First-principles data

compound  symmetry  system  functional  remark  ΔE_rxn per atom removed (overall reaction) [eV]
GaF₃(01-12) (6-fold coordinated site)  -  reaction Ga* + 3 F* + 3 Zn(C2H5)2(g) → Ga vacancy + Ga(C2H5)3(g) + 3 ZnF(C2H5)(g) at a top Ga atom (originally bonded to 6 F), simulation cell with a 2.01 nm² cross-section parallel to the surface  r2SCAN+rVV10  this method missed its lab check on which materials etch  3.91
ScF₃(100) (6-fold coordinated site)  -  reaction Sc* + 3 F* + 2 HCOOH(g) → Sc vacancy + ScF(HCOO)2(g) + 2 HF(g) at a top Sc atom (originally bonded to 6 F), simulation cell with a 1.62 nm² cross-section parallel to the surface  RPBE//r2SCAN+rVV10  r2SCAN+rVV10 missed its lab check on which materials etch; includes a rearrangement of the surface; the vacancy's form may be peculiar to r2SCAN+rVV10  4.11
fluorinated m-ZrO₂(-111) with 18.0 F/nm²  -  reaction Zr* + 4 F* + H(Me2amd)(g) → Zr vacancy + ZrF3(Me2amd)(g) + HF(g) (Me2amd = N,N'-dimethylacetamidinate) at a top Zr atom (originally bonded to 6 F; already out on the surface, 6.4 Å from its lattice site), with surface reconstruction, 1.33 nm² surface cell  RPBE//r2SCAN+rVV10  r2SCAN+rVV10 missed its lab check on which materials etch; the surface has many rebuilt forms, and lower ones may exist; the surface is metastable, as it has a lower form  1.46
(10-10) LaCl₃  -  reaction La* + 3 Cl* + 2 PEt3(g) → La vacancy + LaCl3(PEt3)2(g) at a top La atom (originally bonded to 8 Cl), simulation cell with a 1.96 nm² cross-section parallel to the surface  rev-vdW-DF2//r2SCAN+rVV10  not checked against measurements  2.30
fluorinated α-Al₂O₃(0001), θ(F) = 10.2 nm⁻²  -  reaction Al* + 3 F* + 3 CH3SH(g) → Al vacancy + Al(SCH3)3(g) + 3 HF(g) at a top Al atom (originally bonded to 3 F and 3 O), with surface reconstruction, 1.37 nm² surface cell  r2SCAN+rVV10  this method missed its lab check on which materials etch; the surface has many rebuilt forms, and lower ones may exist  7.07
α-AlF₃(01-12), six-coordinated site  -  reaction Al* + 3 F* + 3 Hhfac(g) → Al vacancy + Al(hfac)3(g) + 3 HF(g) at a top Al atom (originally bonded to 6 F), simulation cell with a 1.92 nm² cross-section parallel to the surface  RPBE//r2SCAN+rVV10  r2SCAN+rVV10 missed its lab check on which materials etch  2.86
HfF4(-111)  -  reaction Hf* + 4 F* + 3 Ga(NMe2)3(g) → Hf vacancy + HfF(NMe2)3(g) + 3 GaF(NMe2)2(g) at a top Hf atom (originally bonded to 6 F), 1.78 nm² cell  rev-vdW-DF2//r2SCAN+rVV10  r2SCAN+rVV10 missed its lab check on which materials etch  3.57
bulk crystalline MgO  Fm-3m  etch reaction MgO(s) + 2 HCl(g) + DME(g) → MgCl2(DME)(g) + H2O(g) (DME = 1,2-dimethoxyethane)  HSE06-D3(BJ)//r2SCAN+rVV10  only r2SCAN+rVV10 has a lab check's verdict  -0.16
bulk crystalline PdCl₂  Pnnm  etch reaction PdCl2(s) + 2 CH3OH(g) → Pd(OCH3)2(g) + 2 HCl(g)  HSE06-D3(BJ)//r2SCAN+rVV10  only r2SCAN+rVV10 has a lab check's verdict  4.46
(001) CuCl₂  -  reaction Cu* + 2 Cl* + CNCH3(g) → Cu vacancy + CuCl2(CNCH3)(g) at a top Cu atom (originally bonded to 4 Cl), simulation cell with a 1.67 nm² cross-section parallel to the surface  RPBE//r2SCAN+rVV10  not checked against measurements; a lower magnetic state may exist; its electronic state is in doubt  0.24
β-ZrF₄(100) with one added ZrF₄ unit  -  reaction Zr* + 4 F* + 2 CH3CN(g) → ZrF4(CH3CN)2(g) at the added Zr atom (originally bonded to 6 F), simulation cell with a 1.54 nm² cross-section parallel to the surface  ωB97M-V//r2SCAN+rVV10  not checked against measurements  0.76
(110) NiF₂  -  reaction Ni* + 2 F* + 2 pyridine(g) → Ni vacancy + NiF2(py)2(g) (py = pyridine) at a top Ni atom (originally bonded to 5 F), simulation cell with a 1.20 nm² cross-section parallel to the surface  HSE06-D3(BJ)//r2SCAN+rVV10  not checked against measurements; a structure isn't fully relaxed; another spin state is close in energy  2.65
fluorinated rutile SnO₂(110) slab with 9.3 surface F per nm²  -  reaction Sn* + 4 F* + 4 H2(g) → Sn vacancy + SnH4(g) + 4 HF(g) at a top Sn atom (originally bonded to 5 O and 1 F), simulation cell with a 1.29 nm² cross-section parallel to the surface  r2SCAN+rVV10  this method missed its lab check on which materials etch; sensitive to the slab's thickness; the last uptake includes an O atom's return to its site  7.51
bare beta-Ga₂O₃(010)  -  reaction Ga* + 3 HCl(g) + 2 THF(g) → Ga vacancy holding 3 H + GaCl3(THF)2(g) at a top Ga atom (originally bonded to 3 O), simulation cell with a 1.37 nm² cross-section parallel to the surface  ωB97M-V//r2SCAN+rVV10  not checked against measurements; the surface is metastable, as it has a lower form  -5.72
fluorinated anatase TiO₂(101), with 10.3 F per nm²  -  reaction Ti* + 4 F* + 2 HCOOH(g) → Ti vacancy + TiF2(HCOO)2(g) + 2 HF(g) at a top Ti atom (originally bonded to 4 O and 2 F), simulation cell with a 1.16 nm² cross-section parallel to the surface  ωB97M-V//r2SCAN+rVV10  r2SCAN+rVV10 missed its lab check on which materials etch  4.28
(111) CdF₂  -  reaction Cd* + 2 F* + 2 HI(g) → Cd vacancy + CdI2(g) + 2 HF(g) at a top Cd atom (originally bonded to 7 F), simulation cell with a 1.50 nm² cross-section parallel to the surface  ωB97M-V//r2SCAN+rVV10  r2SCAN+rVV10 missed its lab check on which materials etch  2.14
CoCl₂(10-14) with a single CoCl₂ unit added  -  reaction Co* + 2 Cl* + 2 C2H6(g) → Co(C2H5)2(g) + 2 HCl(g) at the added Co atom (originally bonded to 4 Cl), simulation cell with a 1.49 nm² cross-section parallel to the surface  RPBE//r2SCAN+rVV10  r2SCAN+rVV10 missed its lab check on which materials etch; another spin state is close in energy; its electronic state is in doubt  3.93
bulk Fe  Im-3m  etch reaction Fe(s) + 2 HCl(g) + PMe3(g) → FeCl2(PMe3)(g) + H2(g)  RPBE//r2SCAN+rVV10  only r2SCAN+rVV10 has a lab check's verdict  -0.62
bulk crystalline MnCl₂  R-3m  etch reaction MnCl2(s) + H(Me2amd)(g) → MnCl(Me2amd)(g) + HCl(g) (Me2amd = N,N'-dimethylacetamidinate)  HSE06-D3(BJ)//r2SCAN+rVV10  only r2SCAN+rVV10 has a lab check's verdict  2.79
(111) surface of nickel with one adatom  -  reaction Ni* + 3 CO(g) → Ni(CO)3(g) at the added Ni atom (originally bonded to 3 Ni), simulation cell with a 1.30 nm² cross-section parallel to the surface  RPBE//r2SCAN+rVV10  not checked against measurements  -2.59
(110) CuCl  -  reaction Cu* + Cl* + 2 pyridine(g) → Cu vacancy + CuCl(py)2(g) (py = pyridine) at a top Cu atom (originally bonded to 3 Cl), simulation cell with a 1.60 nm² cross-section parallel to the surface  HSE06-D3(BJ)//r2SCAN+rVV10  not checked against measurements; the whole slab distorted, so it may not be the real surface  0.66
bulk crystalline PbF₂  Fm-3m  etch reaction PbF2(s) + 2 CH4(g) → Pb(CH3)2(g) + 2 HF(g)  r2SCAN+rVV10  -  5.69
(001) SnF₄  -  reaction Sn* + 4 F* + 2 N2H4(g) → Sn vacancy + SnF4(N2H4)2(g) at a top Sn atom (originally bonded to 6 F), simulation cell with a 1.65 nm² cross-section parallel to the surface  ωB97M-V//r2SCAN+rVV10  not checked against measurements  1.64
FeF3(01-12) at its fivefold site  -  reaction Fe* + 3 F* + 3 Al(CH3)3(g) → Fe vacancy + Fe(CH3)3(g) + 3 AlF(CH3)2(g) at a top Fe atom (originally bonded to 5 F), 1.33 nm² cell  HSE06-D3(BJ)//r2SCAN+rVV10  r2SCAN+rVV10 missed its lab check on which materials etch; its electronic state is in doubt  2.67
bulk crystalline ZnF₂  P42/mnm  etch reaction ZnF2(s) + CF3COOH(g) → ZnF(CF3COO)(g) + HF(g)  RPBE//r2SCAN+rVV10  only r2SCAN+rVV10 has a lab check's verdict  1.29
bulk crystalline Y₂O₃  Ia-3  etch reaction 1/2 Y2O3(s) + 3 HCl(g) + 2 PMe3(g) → YCl3(PMe3)2(g) + 1.5 H2O(g)  rev-vdW-DF2//r2SCAN+rVV10  only r2SCAN+rVV10 has a lab check's verdict  -1.26
YF₃(010) with a single YF₃ unit added  -  reaction Y* + 3 F* + HCl(g) → YF2Cl(g) + HF(g) at the added Y atom (originally bonded to 6 F), simulation cell with a 1.66 nm² cross-section parallel to the surface  HSE06-D3(BJ)//r2SCAN+rVV10  r2SCAN+rVV10 missed its lab check on which materials etch  3.27
clean rutile GeO₂(110) surface  -  reaction Ge* + 4 Hhfac(g) → Ge vacancy holding 4 H + Ge(hfac)4(g) at a top Ge atom (originally bonded to 5 O), simulation cell with a 1.43 nm² cross-section parallel to the surface  ωB97M-V//r2SCAN+rVV10  r2SCAN+rVV10 missed its lab check on which materials etch; sensitive to the slab's thickness  -1.33
bulk crystalline CoO  Fm-3m  etch reaction CoO(s) + 2 H(Me2amd)(g) → Co(Me2amd)2(g) + H2O(g) (Me2amd = N,N'-dimethylacetamidinate)  HSE06-D3(BJ)//r2SCAN+rVV10  only r2SCAN+rVV10 has a lab check's verdict; another spin state is close in energy  1.53
CaF2(111)  -  reaction Ca* + 2 F* + Zn(C2H5)2(g) → Ca vacancy + CaF(C2H5)(g) + ZnF(C2H5)(g) at a top Ca atom (originally bonded to 7 F), 1.52 nm² cell  rev-vdW-DF2//r2SCAN+rVV10  r2SCAN+rVV10 missed its lab check on which materials etch  7.53
amorphous HfOF₂ model  -  reaction Hf* + 4 F* + 4 HBr(g) → Hf vacancy + HfBr4(g) + 4 HF(g) at a top Hf atom (originally bonded to 6 F), simulation cell with a 1.39 nm² cross-section parallel to the surface  RPBE//r2SCAN+rVV10  r2SCAN+rVV10 missed its lab check on which materials etch; one site of one small amorphous model  1.70
(100) LiF  -  reaction Li* + F* + 2 THF(g) → Li vacancy + LiF(THF)2(g) at a top Li atom (originally bonded to 5 F), simulation cell with a 1.18 nm² cross-section parallel to the surface  rev-vdW-DF2//r2SCAN+rVV10  not checked against measurements  2.26